LiAgClBr (P4/mmm), -2.4% biaxial strain in the (100) plane
functional: PBEsol
volume: 20 A^3/atom

In₃GaTe₂Se₂ (P3m1), +1% uniaxial strain along [1-100]
functional: SevenNet-0+D3(BJ) (machine-learned potential)
volume: 31 A^3/atom

FeSe, ultrathin sheet, +1% uniaxial strain along a shortest lattice vector
functional: PBE
remark: doubtful; without LO-TO splitting
ω_max(Γ): 328 cm^-1

NaBiZr2O6 (P4/mmm)
functional: PBE
heat of formation: -2.4 eV atom⁻¹

CoNiPAs (Pmm2), at 16 GPa
functional: SCAN
D(E) averaged from about 0.2 eV below to about 0.2 eV above EF: 0.517 states/eV per atom

AlNb (P4/mmm)
functional: r2SCAN
D(E) averaged from about 0.2 eV below to about 0.2 eV above EF: 0.516 states/eV per atom
⟨vF⟩: 5.563 10⁵ m/s

spinel Co₃S₄, +2.25% biaxial strain in the (001) plane, other dimensions held
functional: PBE
computed E_gap: 0.0 eV

Ni5Au7AgSb3 (Amm2)
functional: r²SCAN+rVV10
remark: doubtful: it includes the strain energy of another functional's geometry
heat of formation: 0.2 eV atom⁻¹

Mn₂SnMoO₇ (Cm), +2% biaxial strain in the (001) plane
functional: LDA
a: 6.816 angstrom
unit-cell parameter b: 8.723 angstrom
cell length c: 5.223 angstrom
volumetric mass density: 4.838 g cm⁻³
nearest-neighbor distance averaged over all atoms: 1.884 angstrom
minimum first-shell coordination distance d_min of Sn: 1.956 angstrom

Cs₂LiGaH₄F₂ (C2/m), -2% uniaxial strain along [001]
functional: PET-MAD-S 1.6 (machine-learned potential)
E_strain: 1.196 meV atom⁻¹
uniaxial stress (tension positive): -1.167 GPa

Cu₅Co₃ (P-6m2), on the lattice of Cu5Al3
functional: PBE
magnetization M: 0.7 μB per atom

ordered PbS₀.₅Se₀.₅ (Pmmn), at 1.5 GPa
functional: r²SCAN+rVV10
remark: doubtful: it includes the strain energy of another functional's geometry
enthalpy difference with respect to the P4/nmm structure: -1.08 meV atom⁻¹